Within r2SCAN with HSE06 band edges, Li on Ga's site in Ga3AlP4 in P-43m (an ordered alloy, in the growth that favours it most, with chemical potentials relative to the elements of -1.19 eV for Li and -0.94 eV for Ga) (remark: not checked against measurements) is found to have a defect formation energy ΔHD,q (q = -1, EF = EV) of 2.98 eV, a defect formation energy ΔHD,q (q = -2, EF = EV) of 3.74 eV and a ΔHf (EF = E_VBM + Eg/2) of 1.45 eV. Fe_Al in Al8SbAs7 in F-43m, #216 (an ordered alloy, on the 16e site with 3 As + 1 Sb neighbours at a mean 2.49 Å, in the growth that favours it most, with chemical potentials relative to the elements of -0.07 eV for Fe and -0.54 eV for Al) was studied in r2SCAN with HSE06 band edges (remark: the defect may not keep this charge in a larger cell; not checked against measurements), where its defect formation energy ΔHD,q (q = +2, EF = EV) equals 1.77 eV. Within r2SCAN+rVV10 with HSE06 band edges, Pb_Al in Al2SbAs in P-4m2, #115 (an ordered alloy, in the growth that favours it most, with chemical potentials relative to the elements of -0.07 eV for Pb and -0.48 eV for Al) (remark: not checked against measurements) is found to have a defect formation energy ΔHD,q (q = +1, EF = EV) of 0.36 eV, a defect formation energy ΔHD,q (q = 0, EF = EV) of 1.37 eV, a defect formation energy ΔHD,q (q = -1, EF = EV) of 2.72 eV and a ΔHf (EF = E_VBM + Eg/2) of 1.02 eV. Within HSE06, Na_Ti in rutile titania (with the pure elements as reservoirs) (remark: a hybrid suits this metal reservoir poorly; not checked against measurements) is found to have a defect formation energy ΔHD,q (q = -1, EF = EV) of 10.70 eV. Within r2SCAN with HSE06 band edges, a potassium dopant on a zinc site in sphalerite zinc selenide (dopant-favourable growth limit, (Δμ_K, Δμ_Zn) = (-2.18, -1.56) eV with respect to the elements) (remark: not converged with the cell's size; not checked against measurements) is found to have a defect formation energy ΔHD,q (q = +1, EF = EV) of 2.18 eV, a defect formation energy ΔHD,q (q = -1, EF = EV) of 3.21 eV and a ΔHf (EF = E_VBM + Eg/2) of 1.99 eV. Within r2SCAN with HSE06 band edges, interstitial Co in rhombohedral LaAlO3 in R-3c (in the growth that favours it most, with chemical potentials relative to the elements of 0 eV for Co) (remark: a lower state may be missing; not checked against measurements) is found to have a defect formation energy ΔHD,q (q = +3, EF = EV) of -1.55 eV, a defect formation energy ΔHD,q (q = +2, EF = EV) of -0.49 eV, a defect formation energy ΔHD,q (q = +1, EF = EV) of 1.53 eV, a defect formation energy ΔHD,q (q = 0, EF = EV) of 5.63 eV, a defect formation energy ΔHD,q (q = -1, EF = EV) of 11.38 eV and a ΔHf (EF = E_VBM + Eg/2) of 4.19 eV. Ag_i in arsenic(III) selenide (As2Se3) in C2/m, #12 (in the growth that favours it most, with chemical potentials relative to the elements of -0.16 eV for Ag) was studied in r2SCAN+rVV10 with HSE06 band edges (remark: a lower state may be missing; not checked against measurements), where its defect formation energy ΔHD,q (q = +1, EF = EV) equals 0.06 eV, its defect formation energy ΔHD,q (q = -1, EF = EV) equals 1.72 eV, its defect formation energy ΔHD,q (q = -2, EF = EV) equals 3.27 eV, its defect formation energy ΔHD,q (q = -3, EF = EV) equals 3.84 eV and its ΔHf (EF = E_VBM + Eg/2) equals 0.59 eV. Fe_i in CuAu-I GaAlAs2 (an ordered alloy, in the growth that favours it most, with chemical potentials relative to the elements of 0 eV for Fe) was studied in r2SCAN with HSE06 band edges (remark: a lower state may be missing; the defect may not keep this charge in a larger cell; not checked against measurements), where its defect formation energy ΔHD,q (q = -1, EF = EV) equals 4.87 eV. Interstitial Mo in cubic Sc2O3 in Ia-3 (in the growth that favours it most, with chemical potentials relative to the elements of 0 eV for Mo) was studied in r2SCAN with HSE06 band edges (remark: a lower state may be missing; not checked against measurements), where its defect formation energy ΔHD,q (q = +2, EF = EV) equals -1.89 eV, its defect formation energy ΔHD,q (q = +1, EF = EV) equals 0.99 eV and its defect formation energy ΔHD,q (q = 0, EF = EV) equals 5.10 eV. Interstitial W in GaAlSb2 in P-4m2 (an ordered alloy, in the growth that favours it most, with chemical potentials relative to the elements of 0 eV for W) was studied in r2SCAN+rVV10 with HSE06 band edges (remark: a lower state may be missing; not checked against measurements), where its defect formation energy ΔHD,q (q = +2, EF = EV) equals 3.65 eV, its defect formation energy ΔHD,q (q = +1, EF = EV) equals 3.79 eV, its defect formation energy ΔHD,q (q = 0, EF = EV) equals 4.30 eV, its defect formation energy ΔHD,q (q = -2, EF = EV) equals 7.41 eV and its ΔHf (EF = E_VBM + Eg/2) equals 4.30 eV. Within r2SCAN with HSE06 band edges, Ni_Zn in MgZn3Se4 in P-43m, #215 (an ordered alloy, in the growth that favours it most, with chemical potentials relative to the elements of -0.33 eV for Ni and -1.31 eV for Zn) (remark: not checked against measurements) is found to have a defect formation energy ΔHD,q (q = +1, EF = EV) of 0.14 eV, a defect formation energy ΔHD,q (q = 0, EF = EV) of 0.54 eV, a defect formation energy ΔHD,q (q = -1, EF = EV) of 2.58 eV, a defect formation energy ΔHD,q (q = -2, EF = EV) of 6.07 eV and a ΔHf (EF = E_VBM + Eg/2) of 0.54 eV. Ta_Si in zinc-blende GeSi (in the growth that favours it most, with chemical potentials relative to the elements of -1.38 eV for Ta and 0 eV for Si) was studied in r2SCAN with HSE06 band edges (remark: not checked against measurements), where its defect formation energy ΔHD,q (q = -1, EF = EV) equals 5.28 eV.